We ran r2SCAN+D3(BJ) on Nd$_{2}$Hf$_{2}$O$_{7}$ pyrochlore and found that its volume is 13.6 Å³ per atom.